DFT results

Q: What does BLYP give for ordered Ba₁.₅Sr₁.₅TaN₃ (space group Pm) (remark: doubtful: it includes the strain energy of another functional's geometry)?
A: The energy of mixing from Sr3TaN3 and Ba3TaN3 in the Cmcm structure is 12.98 meV/atom.